According to r²SCAN, a (001)-oriented surface of Ti₂V₂C₃ in C2/m, No. 12 (14.8 Å thin film) has a spin polarisation near the Fermi level of 10.56 % and a largest spin moment on one atom of 0.987 μB.
According to LDA, a (111)-oriented surface of Cs₂TaI₆ in Fm-3m, No. 225 (19.7 Å thin film) has a density of states within about 0.2 eV of the Fermi level of 1.064 states/eV per atom.
According to r²SCAN, the V_Sn⁰ defect (site 1 of 5) in Ca₃LaSn₁₂ in P4/mmm, No. 123 (32-atom supercell) (remark: doubtful) has a density of states within about 0.4 eV of the Fermi level of 0.471 states/eV per atom.
According to r²SCAN, the (010) surface of ZrTi3N2 in Amm2 (10.4 Å film) has a density of states within about 0.2 eV of the Fermi level of 0.685 states/eV per atom.
According to LDA, a neutral Sb vacancy (site 1 of 3) in Ca2Pd3AgSb4 in P-4m2 (30-atom cell) has a density of states within about 0.4 eV of the Fermi level of 0.438 states/eV per atom.
At the r²SCAN level, the Hᵢ⁰ defect in Cu₇P in Fm-3m, No. 225 (supercell of 32 atoms, under copper-rich conditions) shows a defect formation energy of 0.62 eV.
At the PET-OMat-S (machine-learned potential) level, Mn₅Fe₃Co₄Sn₂Si₂ in I-42m, No. 121 shows a transverse speed of sound in a polycrystal of 2.821 km/s and an elastic Debye temperature of 407.2 K.
According to EAM (force field), Ag₂CuAl₂ in R-3m, No. 166 has a volume of 15.9 Å³ per atom.
According to HSE, a (100)-oriented surface of Co₃NiSiGe in Pmn2₁, No. 31 (5.5 Å thin film) has a calculated band gap of 0.00 eV.
At the r²SCAN level, a (11-20) film of Ti2O3 (about 8 Å thick) shows an electron affinity of 3.76 eV.
At the HSE level, a (110)-oriented surface of HfNi₂Te₃ in C2/m, No. 12 (11.2 Å thin film) (remark: doubtful: it includes the strain energy of another functional's geometry) shows a surface energy of 0.36 J/m².
At the MACE-MPA-0 (machine-learned potential) level, L21 MgNi₂Sb shows an energy of formation of -0.24 eV per atom.